Simulation summary

According to DFT-r2SCAN, an In atom (neighbours O at 2.02, 2.05, 2.12 and 2.22 Å; nearest metal Zn at 3.28 Å; 3.05 Å from the defect) at an O vacancy (charge +2; the missing O was bonded to 3 In and 1 Ga; nearest metals In at 2.1 Å, Ga at 2.3 Å, In at 2.5 Å, In at 3.0 Å and Ga at 3.3 Å) in am-InGaZnO4 (remark: such values missed their lab check, which had only other elements; a learned potential made the glass; includes a lasting rearrangement of the glass) has a C_Q(¹¹⁵In) of -242 MHz and an asymmetry η_Q of the quadrupole coupling tensor of 0.52.